{"compound": "ordered W₀.₅Mo₀.₅Te₂", "system": "2D form, biaxial in-plane strain ε = +1%", "method": "DFT (PBEsol)", "density of states within about 0.2 eV of the Fermi level [states/eV per atom]": 0.187, "energy relative to the unstrained cell [meV/atom]": 2.561, "mean in-plane stress, positive in tension [N/m]": 1.250}
{"compound": "anatase titanium(IV) oxide", "system": "under uniaxial strain of -1.5% in the [001] direction", "expt.": "unstrained TiO2 (anatase, I41/amd): smallest direct gap = 3.5 eV", "method": "GW (G0W0 from PBEsol)", "calculated smallest direct gap [eV]": 3.929}